With r²SCAN, we obtain for LiYMg2 (Fm-3m) a total magnetic moment per atom of 0.0 μB/atom. With an optimally tuned hybrid (PBE-based, with a spin-orbit correction), we obtain for demicheleite-(Br) (BiSBr) a calculated Eg,dir − Eg,fund (OT hybrid functional) of 0.06 eV. Calculations on Rh3Ga (Pm-3m) with r²SCAN yield a density of 11.40 g/cm^3, a decomposition energy ΔEd (compound minus competing phases) of 88 meV atom⁻¹, a cohesive energy (E_coh) of 5.07 eV per atom and a DOS(EF) of 1.02 per eV per atom. With r²SCAN+rVV10, we obtain for BaIrSi (P4/nmm) a mean atomic volume of 28 Å3/atom. With r²SCAN, we obtain for Rb2TlAgS2 (C2) a density of 4.44 g/cm^3, a decomposition energy ΔEd (compound minus competing phases) of 58 meV atom⁻¹ and a cohesive energy (E_coh) of 2.85 eV per atom. With GGA-PBEsol, we obtain for CsAgWO4 (I-4) a mean atomic volume of 22 Å3/atom. With GGA-PBEsol, we obtain for KCuMnF6 (C2/c) a highest magnetic moment on any atom of 2.90 Bohr magnetons, a saturation magnetisation μ_0M_s of 0.25 T, an abs(P(EF)) of 100 % and a min(E_non-FM) − EFM of -21 meV per magnetic atom. Calculations on KAgHgSe2 (Cmc21) with r²SCAN+rVV10 yield a formation energy of -0.6 eV per atom. Calculations on Eu3Pt3SiP2 (P-6m2) with r²SCAN yield a mean atomic volume of 21 Å3/atom. Calculations on Li5BiI4 (C2/m) with r²SCAN+D4 yield a formation energy of -1.1 eV per atom. Calculations on NaTlTa2O6 (R-3) with r²SCAN yield a total magnetic moment per atom of 0.0 μB/atom. With r²SCAN, we obtain for KLiTe (P63/mmc) a total magnetic moment per atom of 0.0 μB/atom. Calculations on LiLuO2 (Pca21) with r²SCAN yield a total magnetic moment per atom of 0.0 μB/atom. With r²SCAN+rVV10, we obtain for Ba3Tb2O5I2 (P4_2/mnm) a density of 6.43 g/cm^3 and a decomposition energy ΔEd (compound minus competing phases) of 34 meV atom⁻¹. With crystal optics for second-harmonic generation (r²SCAN+rVV10's bands, shifted to HSE06's gap), we obtain for Li3AlS3 (C2) (wavelength: 2090) a SHG walk-off angle (best PM direction, 2090 nm fundamental) of 1.3 °, a double refraction for 2090 nm light of 0.043 and a shortest phase-matched second-harmonic wavelength of 556 nm. With r²SCAN, we obtain for Gd2GaGe2 (P4/mbm) a shear elastic modulus of 36 GPa and a modulus of elasticity of 93 GPa.